First-principles data

| formula | symmetry | system | functional | remark | result |
|---|---|---|---|---|---|
| Zn₃SSeTe | P3m1, #156 | neutral V_Zn defect (next to 1 S and 3 Se), 36-site supercell | r2SCAN | doubtful: the moment doesn't fit the electron count, so bands are partly filled on this k-mesh | net spin magnetisation per cell 0.750 μB; largest on-site spin moment 0.080 μB |
| KO₃Cl | - | (010)-oriented film, thickness ≈ 11 Å | PBEsol+D3(BJ) | - | EA 1.63 eV |
| L12 AlCo₃ | - | - | LDA | - | density 8.149 g/cm^3; mean NN distance 2.449 Å; lattice parameter a 3.463 Å; average distance between Al and its 12 nearest neighbours 2.449 Å; average distance between Co and its 12 nearest neighbours 2.449 Å |
| Ba₂PdO₃ (barium palladium oxide) | Immm, #71 | (100)-oriented surface, 9.7 Å slab | PBE | - | vacuum work function 2.49 eV |
| GaAlTeO6 | P-421m | (100) surface, 9.1 Å film | r2SCAN | - | calculated lowest direct band-gap energy E_dir 1.811 eV |
| NaYF₄ (sodium yttrium fluoride) | R-3m, #166 | - | PET-MAD-S 1.6+D3(BJ) (machine-learned potential) | - | V/N 13.6 Å³ per atom |
| TiNbN₂ (titanium niobium nitride) | I4₁/amd, #141 | S_N defect, 6.25% S-doped | PBEsol | - | density of states N(E) averaged over approximately E_F ± 0.4 eV 0.426 states/eV per atom |
| TiNb₂Co₉ intermetallic | Cmmm, #65 | - | PBEsol | doubtful: it includes the strain energy of another functional's geometry | ΔE_f -0.23 eV atom⁻¹ |